When an antimony atom occupying a silicon lattice site in Zr5Si3 (#162) (on 1 of 18 sublattice sites) is calculated with PBEsol, the energy of substitution is 0.4 eV.